With PET-OMat-S (machine-learned potential), we obtain for Ag2CuRu [I-4m2, no. 119] a heat of formation of 0.51 eV/atom. With SOGGA, we obtain for IrGaS [Pmn21] an average electron effective mass of 0.53 m0. Calculations on Sc2MnAgC [P4/mmm, no. 123] (uniaxial [001] strain of +1.5%) with r²SCAN yield an electronic DOS in a window of about ±0.4 eV centered on the Fermi energy of 0.483 states/eV per atom, a highest phonon frequency at q = 0 for the cell used in the calculation of 678.6 cm^-1, a maximum local spin moment of 3.173 μB, an E_strained − E_unstrained of 2.389 meV atom⁻¹ and a σ (uniaxial, tension positive) of 3.068 GPa. Calculations on CsIBr2 (cesium dibromoiodide) [R-3m, no. 166] with PBEsol+D4 yield a bulk elastic modulus of 13 GPa.